AsS$_{2}$ [C2/m] by HSE12s → theoretical electronic band gap 1.42 eV
Pb2AlTaO6 [P4/mmm] by DFT-LDA → theoretical electronic band gap 1.27 eV
CuGaN2Se6 [P-31c] by r2SCAN+D3(BJ) → theoretical electronic band gap 0.00 eV
AgI$_{4}$ [C2/m] by HSE06+D3(BJ) → theoretical electronic band gap 0.00 eV